Computed values

Calculations on AgGaSSe in P3m1 with r²SCAN+D3(BJ)-ATM yield a DOS within ~0.2 eV of E_F of 0.534 states/eV per atom.